When Al2GaBAs4 (space group P3m1) is calculated with TPSS, the formation energy is -0.16 eV/atom.
When Lu3AuO6 (space group P-1) is calculated with SevenNet-l3i5 (machine-learned potential), the formation energy is -2.81 eV/atom.
When GaMo2C MAX phase (space group P6_3/mmc) is calculated with MS1, the formation energy is -0.07 eV/atom.
We ran r2SCAN on Zn3PbS2Se2 (space group Pm) and found that its formation energy is -0.75 eV/atom.
When NiLa2 (space group I4/mcm) is calculated with r2SCAN+rVV10, the formation energy is -0.12 eV/atom.
When Al2STeSe (space group Cc) is calculated with PBEsol, the formation energy is -0.72 eV/atom.
We ran PBEsol on GaInSSe2 (space group Cc) and found that its formation energy is -0.55 eV/atom.
We ran MACE-MPA-0 (machine-learned potential) on Be2BaSb2 (space group I4/mmm) and found that its formation energy is -0.32 eV/atom.
We ran PET-MAD-S 1.6 (machine-learned potential) on Ru3TiSc2Si3 (space group Amm2) and found that its formation energy is -0.96 eV/atom.
We ran LDA on CdY2PbO6 (space group R3) and found that its formation energy is -2.52 eV/atom.
When TlRb2PO4 (space group I-42m) is calculated with SevenNet-l3i5+D3(BJ) (machine-learned potential), the formation energy is -1.94 eV/atom.
We ran PBEsol on Ba3Ta2O8 (space group R-3m) and found that its formation energy is -3.02 eV/atom.
We ran MACE-MPA-0+D3(BJ) (machine-learned potential) on KAgBr2 (space group P4/nmm) and found that its formation energy is -1.20 eV/atom.
When GaAgCaSe2S (space group P1) is calculated with PET-OMat-S (machine-learned potential), the formation energy is -0.94 eV/atom.
We ran LDA on CdCs2S2 (space group Ibam) and found that its formation energy is -1.10 eV/atom.
When Mo2TiB4 (space group Immm) is calculated with LDA, the formation energy is -0.79 eV/atom.